{"compound": "TaAl2", "space_group": "Pnma", "method": "PET-OMat-S (machine-learned potential)", "energy relative to the P6422 structure [meV/atom]": -181.8}